At the r²SCAN+rVV10 with HSE06 band edges + a polaron self-interaction correction level, La on Ge's site in cristobalite-like GeSe2 (space group I-42d) (remark: less sure for a partly filled d or f shell; a charge may not be stable; this method missed its lab check) shows a (1+/0) charge transition level above the VBM of 0.79 eV and a donor ionization energy (1+/0) of 1.59 eV. According to r²SCAN+rVV10, an orthorhombic (Pca2_1) HfO₂(001) ferroelectric capacitor with Pt(110) electrodes at zero bias (8 cation planes thick, fcc Pt strained to fit the film, abrupt single-domain model, polarization counted from cubic fluorite, polarized from bottom to top, with one O moved from the film's outermost layer into the electrode at the bottom interface, one per 79 Å², neutral cell, planes counted from the interface that the polarization points away from) (remark: not checked against measurements; the electrode is strained by up to 6.2%; an electrode reconstructed; the defect may be spread over several sites) has a mean QTAIM charge of the cations in cation plane 1 of 2.56 e, a mean QTAIM charge of the cations in cation plane 2 of 2.65 e, a mean QTAIM charge of the cations in cation plane 3 of 2.65 e, a mean QTAIM charge of the cations in cation plane 4 of 2.65 e, a mean QTAIM charge of the cations in cation plane 5 of 2.66 e and a mean QTAIM charge of the cations in cation plane 6 of 2.66 e. At the r²SCAN+rVV10//rev-vdW-DF2 level, the reaction Ni(Cp)* + H* → Ni* + CpH* on Ni/Si-terminated NiSi(010) (axes b < a < c) (remark: the same calculation in rev-vdW-DF2 missed its lab check; the surface itself rearranges; the saddle is only one stage's, and another may be higher; DFT didn't follow the whole path) shows a reaction barrier referenced to the separately adsorbed reactants of 0.99 eV. According to LC-ωPBE-D3(BJ)/SMD//B3LYP-D4, the aqueous oxidation of the Ge-Ge bond of Ge(GeH3)(OH)2-GeH3 (a cluster model of germanium) by peracetic acid (3 further explicit waters, etchant at 1 mol/L, multistep oxidation) (remark: this method missed its lab check; the change with temperature is unreliable; B3LYP-D4 and ωB97M-V disagree, so the saddle may be misplaced; ωB97M-V's barriers for Ge and SiGe are far above those from measured etch rates) has a per-bond log10 TST rate (rate in s⁻¹) for 1 M etchant at T = 80 °C of -7.4. At the LC-ωPBE-D3(BJ)/SMD//B3LYP-D4 with no outer waters level, the aqueous conversion of [Sn(HSO4)(SO4)(OH)(H2O)3] (octahedral, singlet, ligand bound by 2 sulfuryl O, protonated at sulfuryl O) to [Sn(HSO4)2(OH)2(H2O)2] (octahedral, singlet, ligand bound by 2 sulfuryl O, protonated at sulfuryl O ×2) (balanced by liquid water; ligand, in any protonation state: sulfate) (remark: not checked against measurements) shows a ΔG°(25 °C) of 11.7 kJ/mol. At the DD-PBE0 on HSE06 geometries level, N on O's site next to P on Si's site in HfSiO4 (space group I41/amd) (charge +1, spin 1/2, about Cs symmetry, nucleus: Hf with 7 O at 2.11 to 2.42 Å and 1 N at 2.32 Å, 2.32 Å from the atom with the most spin) shows an atomic spin population (Voronoi partitioning) of -0.010 electrons. At the DFT-r2SCAN level, an isolated [100] nanowire with a diameter of 0.97 nm, made of orthorhombic PdSi (space group Pnma) (28 atoms/cell, cell formula Pd₁₄Si₁₄) (remark: this method missed its lab check on elements' work functions; partly reconstructed from the ideal cut) shows a Φ of 4.72 eV. According to dielectric-dependent r²SCAN hybrid on r²SCAN geometries, interstitial oxygen at an undissociated basal-plane screw dislocation in hexagonal GaN (space group P6₃mc) (Burgers vector 1/3⟨11-20⟩, line along ⟨11-20⟩, core structure: shuffle set, in the middle of a six-membered ring, one defect per 12.7 Å of line) (remark: the same calculation in r2SCAN missed its lab check in Si; the core shifts or is rebuilt, so it depends on the defects' spacing) has a defect–dislocation interaction energy at defect charge q = 0, with attraction counted as positive of 3.88 eV. At the rev-vdW-DF2 level, Al(N(CH₃)₂)Cl* → AlCl* + N(CH₃)₂* on the Al/Ru-terminated RuAl(110) surface (remark: this method missed its lab check) shows an activation energy (Ea) relative to the adsorbed reactant state of 0.48 eV. According to DFT-HSE06, an N vacancy with added H near the interface of Al2SiO5 on GaN(0001) (1.5 Å into the GaN from interface 1, the Ga face, (0001), of GaN against Al2SiO5) (remark: one site in one model; the passivant doesn't stay bonded at the defect; its depth differs with its charge) has a total spin moment in charge state +2 of 0.00 μ_B, a minimum bond length at the H atom (H–O bond), charge state +2 of 1.089 Å and an IAO partial charge on H (charge state +2) of 0.38 e. According to DFT-HSE06, interstitial O in non-crystalline Ga-Zn oxide of metal ratio Ga:Zn = 2:1 (mean over sites, EF = E_CBM, vs. ½O₂) (remark: a learned potential made the glass; not checked against measurements, and a related check on crystals missed) has an E^f (q = 0) of 1.10 eV and an E^f (q = -2) of -2.14 eV. At the ωB97M-V//ωB97X-D3(BJ) level, the gas-phase addition Nb((CH3)3CN)(N(CH3)2)3 + CH3OH → Nb((CH3)3CNH)(N(CH3)2)3(CH3O) (remark: not checked against measurements) shows a H(TS) − H(separated reactants) at 298 K on the singlet (S = 0) surface of 17.6 kJ/mol. At the r²SCAN ΔSCF on HSE06 geometries level, a C atom (bonded to 1 C at 1.58 Å and 3 Si at 1.89 to 1.96 Å; 1.7 Å from the defect's centre; 3.7 Å into the 4H-SiC from the interface) at a Si vacancy (charge -1; spin moment 1 μB; 2.2 Å into the 4H-SiC from the interface) in a stack of heterostructure of SiO₂ on 4H-SiC with (112̄0) substrate orientation (remark: atoms' shifts narrowly missed their lab check; one small model of the interface; the mean of any spin-split line; includes a wider rearrangement of the stack; atoms move off their sites) shows a C 1s BE shift (reference: mean peak position inside defect-free 4H-SiC) of 0.45 eV. According to a mean-field microkinetic model on RPBE//rev-vdW-DF2 (worse than guessing on published processes), thermal ALD of IrSi on Si-terminated IrSi(011) (b < a < c setting) using Ir(acac)3 followed by Si₃H₈ (doses: 10 Pa for 2 s then 100 Pa for 10 s, with 5 s purges, acac: acetylacetonate) (remark: this model missed its lab check; growth from the precursor alone may be false; the model has no sink for the precursor's carbon, so any that stays limits growth; no growth of IrSi; that may be false, as this functional puts deposition too far uphill) has a net Si loading per cycle at T = 200 °C of 0.0055 atoms/nm². According to LAK on r²SCAN geometries, an O atom (bonded to 1 In and 2 Ga; 2.72 Å from the defect) at an O vacancy holding two H (charge +2; as one H on metal and a hydroxyl; the missing O was bonded to 2 In and 2 Ga; nearest metals Ga at 1.9 Å, Ga at 2.4 Å, In at 2.5 Å, In at 3.0 Å and In at 3.4 Å) in amorphous In-Ga-Zn oxide (In:Ga:Zn = 2:3:1) (remark: such values missed their lab check; a learned potential made the glass) has a nuclear quadrupole coupling constant C_Q of ¹⁷O of 4.61 MHz. According to ωB97X-D3(BJ), the gas-phase insertion TS for Ta(CH₃)₃Cl₂ + GeH₂ → Ta(GeH₂CH₃)(CH₃)₂Cl₂ (S = 0 pathway) has an absolute value of the imaginary frequency of 147 cm^-1, a length of the additional Ta-H bond between the two reactants of 2.24 Å, a Mayer bond order of the additional Ta–H bond between the two reactants of 0.20 and a Hirshfeld partial charge summed over the first reactant's atoms of -0.07 e. At the ωB97M-V/SMD//B3LYP-D4 with 12 explicit outer waters level, the aqueous equilibrium [Mn(H2O)6]³⁺ + C2H4O7P2⁴⁻ ⇌ [Mn(C2H5O7P2)(OH)(H2O)3]⁻ + 2 H2O (ligand, in any protonation state: 1-hydroxyethane-1,1-diphosphonate) (remark: this method missed its lab check; the method's mean absolute error on like measurements is 2.5 log units) shows a common logarithm of the equilibrium binding constant at 25 °C of 27.8 and a standard Gibbs free energy change for the reaction at 25 °C of -158.9 kJ/mol. At the DFT-PBEsol level, the band of the Mo-O stretch of O bonded to Ir and Mo (one mode per cell) at the reacting site after the step MoOCl4 → MoOCl3* + Cl* on clean Ir(111) (supercell cross-section 1.0 nm²) (remark: such values missed their lab check in r2SCAN+rVV10; the product may have lower forms) shows a harmonic frequency of 762 cm^-1. At the DFT-r2SCAN level, an O atom (bonded to 4 Zn at 1.90 to 1.98 Å) in non-crystalline Ga-Zn oxide of metal composition Ga:Zn = 1:2 (pristine structure from quench run 7) (remark: such values missed their lab check; a learned potential made the glass) shows a nuclear quadrupole coupling constant C_Q of ¹⁷O of 1.87 MHz and an EFG asymmetry parameter η of 0.65. At the PBEsol on HSE06 geometries level, a Ga_{Al}-Hf_{Al} pair in θ-Al₂O₃ (space group C2/m) (charge 0, spin 1/2, on the Al site with 4 O at a mean 1.77 Å and the Al site with 6 O at a mean 1.93 Å, about C1 symmetry, nucleus: Al with 6 O at 1.83 to 2.00 Å, 3.06 Å from the atom with the most spin) (remark: this charge is never the stable one; the isotropic part lacks core polarization) shows an isotropic component of the aluminum-27 hyperfine interaction of 60.6 MHz and an axial part b of the aluminum-27 hyperfine interaction (A∥ = A_iso + 2b) of 1.38 MHz. At the DFT-r2SCAN level, tetragonal IrO₂ (space group P4₂/mnm) (rutile structure, shear on the (001) plane in the [010] direction, remaining stresses relaxed to zero) (remark: this method missed its lab check; run without spin, though a magnetic state lies lower at the highest stress) shows a τ_ideal (true shear stress, first peak) of 38.7 GPa and a theoretical shear strength normalised by the shear modulus of 0.331. According to DFT-r2SCAN, oxygen vacancy near the a-ZrO₂/a-Al₂O₃ interface (at a depth of 1.9 Å in amorphous Al₂O₃ from interface 1, 3-fold coordinated by Al, EF = E_VBM of a-ZrO₂, relative to molecular O₂) (remark: one site in one model; not converged with the cell's size; a lower structure may be missing; not checked against measurements) has a defect formation energy E_f for q = +2 of -0.91 eV. At the r²SCAN+rVV10 level, tetragonal (P42/nmc) HfO₂:Er with Er at a cation-site fraction of 6.25% and compensating V_O at an O-site fraction of 1.56% (lattice-matched to the polar phase's (111) plane under -2% biaxial strain, own minimum-energy orientation, cation disorder from a single Hf₃₀Er₂O₆₃ SQS) (remark: this method missed its lab check; the tetragonal cell is distorted, and is tetragonal only on average) shows an energy relative to the polar orthorhombic Pca2_1 film of 19.8 meV per formula unit. According to PBEsol with a finer k-mesh on r²SCAN+rVV10 geometries, a shorted metal-insulator-metal capacitor with HfN(110) electrodes and a wurtzite AlN(0001) dielectric (8 cation layers thick, rock-salt HfN strained to match the film, abrupt interfaces, single domain) (remark: the same calculation in r2SCAN+rVV10 missed its lab check; includes any change in the interface's bonding) has a change in the interfacial barrier EC − EF on ferroelectric switching (P away from minus toward the electrode) of 1.06 eV. According to DFT-r2SCAN, S substituting for Ir at the coincidence interface of IrAl(110) with O-terminated α-quartz SiO2(0001) (most stable site, one solute atom per 1.27 nm², matched at 10:6 surface cells, rotated by 0°, SiO2 strained by 1.4% and -0.6%) (remark: an idealized interface, with no sites tried inside the SiO2; the partner has distorted; the host has moments that may be an artifact) has a distance from the S solute to the nearest Ir atom of 2.32 Å, a distance from the S solute to the nearest Al atom of 2.41 Å, a distance from the S solute to the nearest O atom of 2.99 Å, a Bader charge on the S solute atom of -0.70 e, a Hirshfeld magnetic moment of the S solute of 0.00 μ_B and a sulfur solute atomic volume from Voronoi analysis of 21.9 Å³. According to r²SCAN + T-matrix and Boltzmann transport, V on Zn's site in ZnInGaO4 (space group R3m) (ordered model, charge +1, 2 unpaired electrons, no free-carrier scattering, 1e20 defects/cm³) (remark: this method missed its lab check on dopants that give free carriers; the defect's scattering is probably a little low; leaves out scattering by the defect's spin or reorientation; the real, disordered material conducts heat much less well) has a lattice thermal conductivity perpendicular to the c axis at room temperature of 25.8 W/mK and a lattice thermal conductivity along the c axis at room temperature of 16.8 W/mK. At the DFT-r2SCAN level, a Ga atom (with a share of the trapped electrons; neighbours O at 1.92, 1.94 and 1.96 Å; nearest metal In at 2.70 Å; 2.84 Å from the defect) at an O vacancy holding one H (charge -1; as H on metal; the missing O was bonded to 1 In and 2 Ga; nearest metals Ga at 1.8 Å, In at 2.4 Å, Ga at 2.8 Å, In at 3.4 Å and Ga at 3.5 Å) in amorphous In-Ga-Zn oxide (In:Ga:Zn = 3:2:1) (remark: not checked against measurements; a learned potential made the glass; it may ionize in a larger cell; metals trap two of the electrons, and in HSE06 such forms are almost never as stable as charge +1; without the cell's charged background, about 0.2 eV higher per unit of positive charge; with the core hole its sign may differ) shows an initial-state Ga 1s core-level binding energy shift relative to the Ga average in the defect-free film of 0.00 eV and an initial-state ΔBE(Ga 1s) vs. the same atom without the defect of -0.04 eV. According to harmonic transition-state theory on optB88-vdW//rev-vdW-DF2, the reaction Mo((CH3)3CN)2(N(CH3)2)2* → Mo((CH3)3CN)2(N(CH3)2)* + N(CH3)2* on Si-terminated tetragonal MoSi2(112) precovered with 2.4 N(CH3)2 per nm² (cell cross-section 1.65 nm^2) (remark: the same calculation in rev-vdW-DF2 missed its lab check on clean surfaces' barriers; the surface itself rearranges; the layer rearranges into a higher form than its reference, and a lower one may exist; may be too fast, as any rise to the separated fragments isn't counted) has a base-10 logarithm of the forward reaction rate constant in s⁻¹ at 200 °C of 2.7, a base-10 logarithm of the forward reaction rate constant in s⁻¹ at 300 °C of 4.3, a base-10 logarithm of the forward reaction rate constant in s⁻¹ at 400 °C of 5.5 and a base-10 logarithm of the reaction probability per incident gas molecule at 300 °C, if not blocked by the layer of 0.0. At the HSE06 ΔSCF on r²SCAN geometries level, a Ga atom (with a share of the trapped electrons; neighbours O at 1.86, 1.89 and 1.91 Å; nearest metal Ga at 2.40 Å; 1.43 Å from the defect) at an O vacancy with one H 2.2 Å away (charge -1; as H on metal; the missing O was bonded to 2 Ga and 1 Zn; the metals nearest to the vacant site are Ga at 1.4 Å, Ga at 1.6 Å, Zn at 2.4 Å, Ga at 2.7 Å and Zn at 3.1 Å) in non-crystalline Ga-Zn oxide of metal composition Ga:Zn = 5:1 (remark: not checked against measurements; a learned potential made the glass; metals trap two of the electrons; without the cell's charged background, about 0.2 eV higher per unit of positive charge) shows an EB(Ga 2p) − ⟨EB(Ga 2p, defect-free film)⟩ of -0.54 eV. According to LAK ΔSCF on r²SCAN geometries, an O atom (neighbours Ga at 1.84 Å (which has 4 O), Ga at 1.89 Å (4 O), Ga at 2.24 Å (5 O); 3.41 Å from the defect) at an O vacancy holding one H (charge +1; as H on metal; the missing O was bonded to 3 Ga; nearest metals Ga at 1.8 Å, Ga at 2.0 Å, Ga at 2.1 Å, Ga at 3.1 Å and Ga at 3.6 Å) in non-crystalline In-Ga oxide of metal composition In:Ga = 1:5 (remark: not checked against measurements; a learned potential made the glass; without the cell's charged background, about 0.2 eV higher per unit of positive charge) has an EB(O 1s) − ⟨EB(O 1s, defect-free film)⟩ of 0.18 eV. According to harmonic transition-state theory on optB88-vdW//rev-vdW-DF2, the reaction Si3H8* → SiH3SiH2SiH2* + H* on Si-terminated MnP-type RhSi(011) (axes b < a < c) precovered with 4.4 CH2CHCH2 per nm² (cell cross-section 1.58 nm^2) (remark: the same calculation in rev-vdW-DF2 missed its lab check on clean surfaces' barriers; the layer rearranges into a higher form than its reference, and a lower one may exist) has a base-10 logarithm of the forward reaction rate constant in s⁻¹ at 200 °C of -7.1, a base-10 logarithm of the forward reaction rate constant in s⁻¹ at 300 °C of -3.8, a base-10 logarithm of the forward reaction rate constant in s⁻¹ at 400 °C of -1.5 and a base-10 logarithm of the reaction probability per incident gas molecule at 300 °C, if not blocked by the layer of -15.4. At the DLPNO-CCSD(T)/CBS//B3LYP-D4 plus ωB97M-V/SMD solvation with no outer waters level, aqueous complex formation ([Bi(NO₃)(H₂O)₇]^2+ + NO₃^- = [Bi(NO₃)₂(H₂O)₄]^+ + 3 H₂O) (ligand, in any protonation state: nitrate) (remark: the same calculation in ωB97M-V/SMD missed its lab check; the method's mean absolute error on like measurements is 9.5 log units) shows a common logarithm of the equilibrium binding constant at 25 °C of 6.0.